Simulation summary

| Compound | Space group | Case | Method | Remark | Result | lab value |
|---|---|---|---|---|---|---|
| AgInTe$_2$ | P4/mmm, no. 123 | - | r2SCAN meta-GGA | - | density 7.277 g/cm³; mean distance to the nearest neighbour 2.984 Å; lattice constant a 4.274 Å; lattice constant c 5.969 Å; shortest distance from Ag to another atom 2.984 Å | AgInTe2 (chalcopyrite, I-42d): density = 6.12 g/cm³ (X-ray) |
| InGa$_4$Sb$_5$ | Cm, no. 8 | - | r2SCAN meta-GGA | - | volume 30.1 Å³ per atom | - |
| CaHfRu4Ge4 | C2/m | +2.4% shear strain between [001] and [010] | MACE-MPA-0 (machine-learned potential) | - | energy relative to the unstrained cell 2.691 meV/atom; shear stress 2.026 GPa | - |
| TiCr$_3$O$_6$ | R3, no. 146 | - | LDA+U | doubtful | density of states within about 0.2 eV of the Fermi level 0.450 states/eV per atom; spin polarisation near the Fermi level -68.27 %; largest spin moment on one atom 3.188 μB | - |
| Cd$_2$SeTe | P3m1, no. 156 | - | PBE+D3 | doubtful: it includes the strain energy of another functional's geometry | energy relative to the Pmc21 structure 7.59 meV/atom | - |
| TaCrP8 | C2 | -1% biaxial strain in the (001) plane | DFT (PBEsol) | - | lattice constant a 5.213 Å; lattice constant b 10.90 Å; lattice constant c 5.820 Å; density 5.152 g/cm³; mean distance to the nearest neighbour 2.217 Å; shortest distance from P to its first shell of neighbours 2.162 Å | - |
| Co$_3$NiGe$_2$Si$_2$ | Pm, no. 6 | - | PET-OMat-S (machine-learned potential) | - | shear modulus (Hill average) 69.56 GPa; Young's modulus (Hill average) 182.9 GPa | - |
| BaH$_2$ | Fm$\bar{3}$m, no. 225 | - | PBE+SOC | - | calculated band gap 1.35 eV | - |
| Ge$_2$SSe | R$\bar{3}$m, no. 166 | - | DFT (PBEsol) | - | formation energy -0.25 eV per atom | - |
| Si$_6$CGe$_5$ | P3m1, no. 156 | at 4 GPa | DFT (PBE) | - | lattice constant a 3.785 Å; lattice constant c 18.63 Å; density 3.904 g/cm³; mean distance to the nearest neighbour 2.265 Å; shortest distance from Si to its first shell of neighbours 1.896 Å; longest distance from Si to its first shell of neighbours 2.385 Å | - |
| MgGeN2 | P3m1 | - | PBEsol+D3(BJ) | without LO-TO splitting | highest zone-center phonon 819 cm⁻¹ | - |
| Ge2NCl | - | sheet | PW91 | - | calculated band gap 0.68 eV | - |